Calculated properties

crystal; symmetry; case; theory; work function [eV]
intermetallic NbW₂Mo; -; (010) film, thickness: approx. 9 Å, indexing: ordered cell, substitution: V for outermost Mo; r2SCAN meta-GGA; 4.7
yttrium tungsten carbide YWC₂; Pnma, #62; (110) surface plane, 5.8 Å thick film; WC; 3.7
intermetallic Pt₃Ag₂ (110); I4/mmm, #139; 3.9 Å thick film; HSE06 hybrid DFT; 5.2
intermetallic SrZn₂ (101̄0); P6₃/mmc, #194; 5.0 Å thick film; DFT (PBEsol); 2.5
intermetallic Ba₆Pd₂Zn; -; (11-20) film, thickness: approx. 8 Å, indexing: ordered cell, substitution: La for outermost Ba; HSE06 hybrid DFT; 2.4
platinum nickel antimonide PtNiSb₄; P2/m, #10; (110) surface plane, 12.6 Å thick film; r2SCAN meta-GGA; 4.7
ordered ScSe₀.₅S₀.₅ (112̄0); R3m, #160; 9.1 Å thick film; HSE06 hybrid DFT; 3.2
hafnium palladium silicide Hf₂PdSi₂; Immm, #71; (100) surface plane, 3.8 Å thick film; r2SCAN+SOC; 3.9